First-principles data

## nickel disilicide (No. 225), randomly distributed Ni vacancies, 2.9 per 100 lattice sites, or 9% of the Ni sites
PBEsol results
density ρ: 4.73 g cm⁻³
(V − V_perfect)/V_perfect at equal number of lattice sites (uncertainty ≥ 0.5 pp): -1.6 %

## single nitrogen vacancy near the interface of fully strained Al0.25Ga0.75N on (0001)-oriented GaN, 0.9 Å into the GaN from interface 2, the N face, (000-1), of GaN against Al0.25Ga0.75N, at a site bonded to 1 Al + 3 Ga
HSE06 results
remark: one site in one model
net spin moment of the cell at charge +2: 1 Bohr magnetons
closest Ga–Ga distance across the vacancy at charge +2: 3.50 Å
Hirshfeld spin on the main spin-bearing atom, Ga, q = +2: 0.16 Bohr magnetons